HSE06 run on an O vacancy with added F near the interface of Hf0.5Zr0.5O2/SiO2 on Si(001), 0.1 Å into the amorphous SiO2 from interface 2, the first interface of SiO2 with Hf0.5Zr0.5O2 (remark: one site in one model; not checked against measurements) finished: binding energy with respect to atomic F (positive = exothermic binding), q = +1 → +1 = 6.91 eV, F detachment energy to a free atom (electron chemical potential at the Si valence band top, positive if bound) = 5.92 eV, F detachment energy to a free atom (electron chemical potential at Si midgap, positive if bound) = 6.48 eV, binding energy relative to an isolated F atom with the Fermi level at the Si conduction band minimum (positive = bound) = 6.80 eV